{"compound": "tetragonal NbPdSi", "space_group": "I4mm", "method": "r²SCAN", "density of states within about 0.2 eV of the Fermi level [states/eV per atom]": 0.518, "mean Fermi velocity [10⁵ m/s]": 3.832, "Drude plasma energy (mean over directions) [eV]": 3.950, "Drude plasma energy (in the basal plane) [eV]": 4.516, "Drude plasma energy (along c) [eV]": 2.449, "resistivity times mean free path, ρλ (mean over directions) [10⁻¹⁶ Ω m²]": 14.33}
{"compound": "Nb3Ru2Mo2", "space_group": "R-3m", "method": "HSE", "density of states within about 0.2 eV of the Fermi level [states/eV per atom]": 0.678}
{"compound": "tetragonal Sc2TiGeC", "space_group": "P4/mmm", "method": "LDA", "density of states within about 0.2 eV of the Fermi level [states/eV per atom]": 0.703}
{"compound": "CsRb3Cu2O4", "space_group": "Amm2", "method": "BEEF-vdW", "density of states within about 0.2 eV of the Fermi level [states/eV per atom]": 0.827, "spin polarisation near the Fermi level [%]": -99.95, "largest spin moment on one atom [μB]": 0.343}
{"compound": "cubic TaRu2In", "space_group": "Fm-3m", "method": "r²SCAN", "density of states within about 0.2 eV of the Fermi level [states/eV per atom]": 0.130, "shear modulus (Hill average) [GPa]": 122.5, "Young's modulus (Hill average) [GPa]": 314.6, "elastic constant C11 [GPa]": 395.0, "elastic constant C12 [GPa]": 166.7, "elastic constant C44 [GPa]": 128.4}
{"compound": "hexagonal MgIn2P2", "space_group": "P63/mmc", "method": "SCAN+rVV10", "density of states within about 0.2 eV of the Fermi level [states/eV per atom]": 0.041}
{"compound": "hexagonal LaCoZn", "space_group": "P-6m2", "system": "lattice parameters set to LaIrZn values", "method": "r²SCAN", "remark": "doubtful: the cells may be in different spin or electronic states, so their differences needn't come from the stated change", "density of states within about 0.2 eV of the Fermi level [states/eV per atom]": 1.040, "mean Fermi velocity [10⁵ m/s]": 2.766}
{"compound": "Sc3GaO", "space_group": "Pm-3m", "method": "r²SCAN", "density of states within about 0.2 eV of the Fermi level [states/eV per atom]": 0.590, "Drude plasma energy (mean over directions) [eV]": 3.642, "resistivity times mean free path, ρλ (mean over directions) [10⁻¹⁶ Ω m²]": 14.26}
{"compound": "rutile RuO2", "system": "+1% biaxial strain parallel to (110)", "method": "r²SCAN", "density of states within about 0.2 eV of the Fermi level [states/eV per atom]": 0.504, "Drude plasma energy (mean over directions) [eV]": 3.364, "resistivity times mean free path, ρλ (mean over directions) [10⁻¹⁶ Ω m²]": 14.41, "energy relative to the unstrained cell [meV/atom]": 4.397, "mean in-plane stress, positive in tension [GPa]": 6.686, "measured": "unstrained RuO2 (P42/mnm): plasma energy = 5.22 eV (Drude term of Drude-Lorentz fit, bulk)"}
{"compound": "GeSi2C2Sn", "space_group": "P3m1", "method": "TPSS", "density of states within about 0.2 eV of the Fermi level [states/eV per atom]": 0.142}
{"compound": "LuAl", "space_group": "Pm-3m", "system": "+1.6% uniaxial strain along [001]", "method": "r²SCAN+SOC", "density of states within about 0.2 eV of the Fermi level [states/eV per atom]": 0.369, "mean Fermi velocity [10⁵ m/s]": 6.844, "energy relative to the unstrained cell [meV/atom]": 0.566, "uniaxial stress, positive in tension [GPa]": 0.509}
{"compound": "hexagonal MgSn5", "space_group": "P-62m", "system": "ε = +2.25% along [0001], all other strain components zero", "method": "r²SCAN", "density of states within about 0.2 eV of the Fermi level [states/eV per atom]": 0.486, "uniaxial stress, positive in tension [GPa]": 1.721}
{"compound": "Fe3CoPd2", "space_group": "P4/mmm", "system": "on the lattice of Fe3CoNi2", "method": "r²SCAN", "density of states within about 0.2 eV of the Fermi level [states/eV per atom]": 0.731, "spin polarisation near the Fermi level [%]": -64.72, "largest spin moment on one atom [μB]": 3.048}
{"compound": "cubic CoAl7", "space_group": "Fm-3m", "system": "lattice parameters set to CoPd7 values", "method": "LDA", "density of states within about 0.2 eV of the Fermi level [states/eV per atom]": 0.494, "largest spin moment on one atom [μB]": 0.000}
{"compound": "orthorhombic Mg2AuIn", "space_group": "Cmmm", "method": "r²SCAN+rVV10", "density of states within about 0.2 eV of the Fermi level [states/eV per atom]": 0.266, "mean Fermi velocity [10⁵ m/s]": 11.19}
{"compound": "MgAgZn", "space_group": "Imma", "method": "GGA-PBEsol", "density of states within about 0.2 eV of the Fermi level [states/eV per atom]": 0.259, "Drude plasma energy (mean over directions) [eV]": 6.460, "resistivity times mean free path, ρλ (mean over directions) [10⁻¹⁶ Ω m²]": 12.90}